Computed values

* CsCl-type TiCo (110): r²SCAN work function 4.2 eV
* FeNiGa6 [Pmn21], (110) surface: r²SCAN+rVV10 surface energy 1.2 J/m2
* Zn8Ge3SiO16 [P-4m2]: HSEsol density 6.13 g/cm³, energy above competing phases 71 meV/atom
* TiCoPtGa intermetallic [F-43m, no. 216]: r²SCAN shear modulus 73 GPa, Young's modulus 194 GPa
* Ag1 Au1 Ge1 Ra1 S4 [C2, no. 5]: r²SCAN volume 26 Å³/atom
* Co2 Pb1 Sn1 Ta2 W2 [Cmcm, no. 63]: r²SCAN lead of parallel spins over the best other order -4 meV per magnetic atom
* aluminum hafnium nitride AlHf3N5 [P-31m, no. 162]: r²SCAN density 7.39 g/cm³, energy above competing phases 371 meV/atom, cohesive energy 6.63 eV/atom
* Al1 Ge1 Nd1 O6 Sr1 [R3, no. 146]: r²SCAN formation energy -3.0 eV/atom